Computed values

Formula  Symmetry  Method  Remark  Formation energy [eV/atom]
MnAs$_4$  P-1  HSE06 hybrid DFT  -  0.15
Al$_3$GaC$_2$O$_2$  Fmm2  SCAN+rVV10  -  -1.31
Sr2MgBi2  Cmc21  PBEsol+D3  doubtful: it includes the strain energy of another functional's geometry  -0.83
Pt3Ni2Ag  P4/mmm  DFT (PBEsol)  -  -0.04
Y$_2$AuCu$_3$  P4mm  DFT-LDA  doubtful: it includes the strain energy of another functional's geometry  -0.32
CaSb  P6$_3$/mmc  DFT (PBEsol)  -  -0.92
TaNbAs2  Pc  rev-vdW-DF2  -  -0.62
TaHfW$_4$Mo$_2$  P-4m2  r2SCAN meta-GGA  -  -0.05
Sn$_4$F$_4$I$_3$Br  Cm  rVV10  -  -1.67
Cs$_3$KAu$_2$As$_2$  Pm  HSE06 hybrid DFT  -  -0.53
ordered Hf$_{0.5}$Ti$_{0.5}$N  P-3m1  HSE06 hybrid DFT  doubtful: it includes the strain energy of another functional's geometry  -1.69
Zr2NbNi2  Immm  DFT (PBEsol)  -  -0.24